Computed values

When a surface Ir atom (bonded to 9 Ir, and to F of the adsorbate; level with the adsorbate-free surface's top heavy atom) beside reacted SF4 (split into F3S (on Ir) and F (on Ir)) on Ir(111) (clean surface) (coverage = 0.98/nm2) is calculated with r2SCAN+rVV10 (remark: other products may be lower), the Ir-Ir bond length (min) is 2.68 Å, the length of the longest iridium–iridium bond is 2.74 Å and the substrate–adsorbate bond distance d(Ir–F) is 1.94 Å.